First-principles data

[PET-OMAD-S (machine-learned potential)] In₂Ga₂N₃Sb (R3m, #160): G_VRH = 24.77 GPa, Young's modulus (Voigt–Reuss–Hill average) = 68.33 GPa, elastic stiffness constant C11 = 127.3 GPa, elastic stiffness constant C12 = 62.84 GPa, elastic stiffness constant C13 = 83.94 GPa, elastic stiffness constant C33 = 140.5 GPa